First-principles data

Li4SrAs2 [R-3m] / HSE06 / atomic volume 19.1 Å³/atom
Ba2PoMnO6 [Fm-3m], (110) surface, 8.7 Å film / HSE12 (remark: not the ground state; doubtful: it includes the strain energy of another functional's geometry) / specific surface energy 1.15 J/m²
ordered W0.5Mo0.5Si2C3 [P3m1, #156], boron substituting for silicon (B_Si) (site 1 of 4), 1 out of 16 / r2SCAN / N(E) within ~0.4 eV of EF 0.285 states/eV per atom
Ru5Ni3 [P3m1, #156], (11-20) surface plane, thickness t = 4.0 Å / PBEsol / N(E) within ~0.2 eV of EF 1.711 states/eV per atom / spin polarization near the Fermi level -10.32 % / max. atomic spin moment ms 0.562 μB
PtNi4 [I4/m], (110) surface, 4.0 Å film / r2SCAN / N(E) within ~0.2 eV of EF 1.234 states/eV per atom / spin polarization near the Fermi level -69.79 % / max. atomic spin moment ms 0.978 μB
ordered RhMo0.5W0.5O5 [Pmm2, #25] / LDA (remark: doubtful: it includes the strain energy of another functional's geometry) / formation energy per atom -1.83 eV atom⁻¹
TiV2Ir [F-43m] / vdW-DF2 / N(E) within ~0.4 eV of EF 0.846 states/eV per atom
Ta3Sn [Pm-3n, #223], cobalt substituting for tin (Co_Sn), doped with 12.5% cobalt / r2SCAN / N(E) within ~0.4 eV of EF 0.965 states/eV per atom
RuCu2Al3 [P4/mmm, #123] / HSE06 (remark: doubtful: it includes the strain energy of another functional's geometry) / formation energy per atom -0.52 eV atom⁻¹
NaIO3 [Pnma, #62], (100) surface plane, thickness t = 6.4 Å / HSE06 / theoretical smallest direct gap 5.163 eV
Au [C2/m], Pd substituting for Au (site 2 of 2), 1 in 27 / r2SCAN (remark: doubtful) / N(E) within ~0.4 eV of EF 0.237 states/eV per atom
Zr2N [I41/amd, #141] / PET-OMat-S (machine-learned potential) / atomic volume 16.5 Å³/atom
Ga4Al2N3P3 [P2], Si substituting for Al (site 1 of 2), 1 in 8 / WC (remark: doubtful: it includes the strain energy of another functional's geometry) / substitution energy 0.70 eV
RuPt2NiAl4 [I4/mmm, #139], cobalt substituting for nickel (Co_Ni), 1 out of 4 / HSE06 / substitution energy 0.67 eV
Pb7S3Se2Te2 [P1] / PBEsol / a 4.322 Å / unit-cell edge length b 9.677 Å / c 10.57 Å
Cr9Li2Si16 [P1, #1], small pair separation / r2SCAN+rVV10 / total spin moment ms of the cell 6 μB / max. atomic spin moment ms 1.345 μB
Mn4AlSnC2 [P-6m2] / PBEsol (remark: not the ground state) / single-crystal elastic constant C13 106.8 GPa / single-crystal elastic constant C33 262.4 GPa / single-crystal elastic constant C44 90.09 GPa / max. atomic spin moment ms 1.781 μB / Poisson's ratio from the Hill-averaged bulk and shear moduli 0.275 / polycrystalline longitudinal sound velocity 6.354 km s⁻¹
Mg3Y3CuZnGa [P3, #143], neutral carbon in an interstitial position (C_i), 27-atom supercell, elemental reference states / PBEsol / defect formation energy 0.40 eV
Ni2SnSb [Pmmn, #59], cadmium substituting for antimony (Cd_Sb), 1 out of 8 / PBEsol / N(E) within ~0.4 eV of EF 0.487 states/eV per atom
SrNi2ZnF8 [Cmmm, #65], (010) surface plane, thickness t = 10.5 Å / HSE06 / mean NN distance 2.029 Å / slab thickness between the outermost nuclei 9.481 Å / minimum nearest-neighbour distance 1.940 Å
KVS2O8 [C2/m, #12], neutral vanadium self-interstitial, 36-atom supercell, elemental reference states / mBEEF (remark: doubtful: it includes the strain energy of another functional's geometry) / defect formation energy 0.08 eV
MgIrLi2 [Fmmm, #69] / LDA / N(E) within ~0.4 eV of EF 0.431 states/eV per atom
Sc3Ir2Co [P-3m1, #164] / HISS / theoretical energy gap 0.00 eV
MnFe3PtPd [Pmm2, #25], (110) surface plane, thickness t = 6.4 Å / vdW-DF / net spin moment 2.23 μB per atom
Ag4Cu3 [R3m, #160], neutral copper self-interstitial (Cu_i), supercell size: 28 atoms / PBEsol / N(E) within ~0.4 eV of EF 0.283 states/eV per atom
Ru5Pt [P-62m, #189], neutral missing ruthenium atom (v_Ru) (next to 2 Pt and 10 Ru), Ru-rich limit, 36-atom supercell / r2SCAN+SOC / defect formation energy 2.13 eV
LaCu2GaGe [P4/nmm, #129], (100) surface plane, thickness t = 6.3 Å / HSE06 / workfunction 3.63 eV
RhSnTe [P21/c, #14], (001) surface plane, thickness t = 12.0 Å / r2SCAN / mean NN distance 2.587 Å / slab thickness between the outermost nuclei 10.47 Å / minimum nearest-neighbour distance 2.537 Å
MnCo3 [I4/mmm, #139], (100) surface plane, thickness t = 6.9 Å / HSE06 / N(E) within ~0.2 eV of EF 0.191 states/eV per atom / spin polarization near the Fermi level -0.12 % / max. atomic spin moment ms 4.123 μB
Hf5Si3 [P63/mcm, #193], lithium substituting for silicon (Li_Si), 1 out of 12 / r2SCAN / N(E) within ~0.4 eV of EF 0.492 states/eV per atom
TaAlF5 [C2/m, #12] / PBEsol (remark: doubtful: it relaxed to a cell whose proportions differ from the given one's by over 8%) / N(E) within ~0.4 eV of EF 0.804 states/eV per atom
Sc3CAs [Cmcm, #63], (100) surface plane, thickness t = 5.3 Å / SOGGA / workfunction 3.00 eV